Calculated properties

The etch step (*O)3Si(OCH3) + HF(g) → (*O)3SiF + CH3OH(g) (HF replacing OCH3) on OH-terminated SiO₂(101) (α-cristobalite, single silanols, 4.9 OH nm⁻²) (supercell cross-section 1.63 nm²) was studied in transition-state theory on HSE06-D3(BJ)//r2SCAN+rVV10 (remark: r2SCAN+rVV10 missed its lab check on barriers), where its log10(r/s⁻¹) for barrier crossing per vacant site from the gas at 1 Torr and 250 °C equals -3.9, its log10(r/s⁻¹) for barrier crossing per vacant site from the gas at 1 Torr and 600 °C equals -1.5, its log10(k/s⁻¹) for barrier crossing from the adsorbed state at 25 °C equals -9.1, its log10(k/s⁻¹) for barrier crossing from the adsorbed state at 250 °C equals 0.1 and its log10(k/s⁻¹) for barrier crossing from the adsorbed state at 600 °C equals 5.0.

The etch step F2(g) → F (on a further Ge and a further Si) + F (on a further Si), with the surface's Ge-Si parted (the first reaction of F2 near the Si-Ge back bond of (*Ge)SiF3; once the site has reacted with 2 F2; Ge in place of three of the site's Si neighbours) on mono-F-terminated Si(100)-(2×1) (one F bonded to each dimer atom) (1.18 nm^2 surface supercell) was studied in transition-state theory on rev-vdW-DF2//r2SCAN+rVV10 (remark: r2SCAN+rVV10 missed its lab check on barriers; a lower path may exist; another bond may react more easily; the saddle may be that of another motion), where its log10(rate/s⁻¹) per free site, from the gas at 1 Torr and 25 °C equals 1.2, its log10(rate/s⁻¹) per free site, from the gas at 1 Torr and 250 °C equals 2.0 and its log10(rate/s⁻¹) per free site, from the gas at 1 Torr and 600 °C equals 2.6.